Formula	Symmetry	Case	Theory	Remark	Result	experiment
TaNb2	Cmmm	-	HISS+SOC	-	density of states within about 0.2 eV of the Fermi energy 1.129 states/eV per atom	-
AgIn$_{5}$S$_{4}$Se$_{4}$	#111	-	DFT (PBEsol)	-	Voigt–Reuss–Hill shear modulus 14.63 GPa; E$_{Hill}$ 37.74 GPa; elastic stiffness constant C$_{11}$ 45.24 GPa; elastic stiffness constant C$_{12}$ 30.51 GPa; elastic stiffness constant C$_{13}$ 21.69 GPa; elastic stiffness constant C$_{33}$ 36.16 GPa	-
Li$_{2}$SiSSe$_{2}$	#44	-	LC-ωPBE	without LO-TO splitting	highest optical phonon frequency at Γ 524 cm⁻¹	-
V2WSi2	P4/mbm	-	hybrid DFT (HSE06)	doubtful: it includes the strain energy of another functional's geometry	ΔH$_{f}$ -0.46 eV per atom	-
ordered ZnS$_{0.25}$Se$_{0.5}$Te$_{0.25}$	#115	-	DFT (PBEsol)	doubtful	ε(0) 10.6	-
WV$_{2}$C$_{3}$	#38	-	mBEEF	-	density of states within about 0.2 eV of the Fermi energy 0.449 states/eV per atom; near-E$_{F}$ spin polarization -25.20 %; largest single-site spin moment (m$_{max}$) 0.721 μB	-
ordered LiMg$_{0.5}$Zn$_{0.5}$As	#115	-	GAM	-	direction-averaged hole mass m$_{h}$ (harmonic mean) 0.179 m_0	-
ordered GaP$_{0.25}$As$_{0.5}$Sb$_{0.25}$	#115	-	WC	doubtful: the gap is so narrow that the bands may be inverted	average electron effective mass 0.02 m_0	-
Sr2P2O7	C2/m	-	TPSS	doubtful: it includes the strain energy of another functional's geometry	ΔH$_{f}$ -2.76 eV per atom	-
GaB$_{4}$P$_{4}$Sb	#82	-	PET-OMAD-S (machine-learned potential)	-	Voigt–Reuss–Hill shear modulus 95.55 GPa; E$_{Hill}$ 230.5 GPa; elastic stiffness constant C$_{11}$ 243.3 GPa; elastic stiffness constant C$_{12}$ 64.12 GPa; elastic stiffness constant C$_{13}$ 83.30 GPa; elastic stiffness constant C$_{33}$ 228.3 GPa	-
Fe$_{2}$CoNi$_{3}$	#10	-	DFT (PBEsol)	-	magnetic moment per atom 1.47 μ_B/atom	-
ordered TiZrGe$_{0.5}$Si$_{0.5}$	#99	-	OFR2	doubtful: it includes the strain energy of another functional's geometry	ΔH$_{f}$ -0.45 eV per atom	-
Hf$_{3}$Sn	#223	-	DFT (r2SCAN)	-	density of states within about 0.2 eV of the Fermi energy 1.147 states/eV per atom	-
ZnAl2SnN4	Pm	-	hybrid DFT (HSE06)	-	calculated direct band gap 2.165 eV	-
ordered Hg$_{0.125}$Zn$_{0.875}$Se	#156	-	DFT (r2SCAN)	-	ΔH$_{f}$ -0.76 eV per atom	-
Pt$_{2}$Cu$_{5}$Ni	#139	+1% biaxial strain in the (100) plane	hybrid DFT (HSE06)	-	calculated bandgap energy 0.00 eV	-
SnCSi	#164	-	AM05	-	density of states within about 0.2 eV of the Fermi energy 0.131 states/eV per atom	-
TaNbPt2	C2/m	+2.4% biaxial strain in the (001) plane, other dimensions held	DFT (r2SCAN)	-	density of states within about 0.2 eV of the Fermi energy 0.837 states/eV per atom; energy difference ΔE with respect to the unstrained lattice 32.85 meV atom⁻¹; average in-plane stress (σ$_{xx}$ + σ$_{yy}$)/2 (tensile > 0) 12.61 GPa	-
SrAg$_{2}$O$_{2}$	#164	-	hybrid DFT (HSE06)	-	softest optical mode frequency at q = 0 (negative if unstable) 77.00 cm⁻¹	-
HfNbCS	#187	-	DFT (r2SCAN)	-	V/N 14.3 Å^3/atom	-
Mg$_{2}$ZrN$_{2}$	#164	-	SG4	without LO-TO splitting	highest optical phonon frequency at Γ 483 cm⁻¹	-
YRuGa	#187	-	DFT (PBEsol)	-	ρ$_{0λ}$ averaged over transport directions 10.28 10⁻¹⁶ Ω m²; in-plane ρλ product 8.264 10⁻¹⁶ Ω m²; ρ × λ parallel to the c axis 20.10 10⁻¹⁶ Ω m²; Poisson's ratio (Voigt–Reuss–Hill average) 0.363; longitudinal sound speed in the polycrystalline material 4.598 km/s; transverse elastic wave velocity in the polycrystal 2.134 km/s	-
BaCu$_{2}$S$_{2}$	#141	-1% biaxial strain in the (001) plane	DFT (r2SCAN)	-	calculated direct band gap 1.808 eV	unstrained BaCu2S2 (α, Pnma): band gap = 2.3 eV
CsNa$_{2}$Bi	#59	at 6 GPa	hybrid DFT (HSE06)	-	V/N 27.7 Å^3/atom	-
WMoN2	Amm2	-	PET-OMat-S (machine-learned potential)	without LO-TO splitting	highest optical phonon frequency at Γ 602 cm⁻¹	-
Ag$_{2}$CdSnTe$_{4}$	#121	-	DFT (LDA)	doubtful: it includes the strain energy of another functional's geometry	ΔH$_{f}$ -0.11 eV per atom	-
ScGaAlN3	Imm2	-3% biaxial strain in the (001) plane	MACE-MPA-0 (machine-learned potential)	-	V/N 9.6 Å^3/atom	-
ZnInAsSe	R3m	+1% biaxial strain in the (0001) plane	TM	-	calculated direct band gap 0.429 eV	-
ZnAlSbTe	#160	-	DFT (PBEsol)	doubtful	ε(0) 12.5	-
KClF$_{2}$	#194	-	DFT (r2SCAN)	-	softest optical mode frequency at q = 0 (negative if unstable) -25.67 cm⁻¹	-
SrLaRu2Sn2	P4mm	-	DFT (PBEsol)	-	ΔH$_{f}$ -0.43 eV per atom	-
Rh$_{8}$PdPt	#83	-	r²SCAN+SOC	-	ΔH$_{f}$ 0.02 eV per atom	-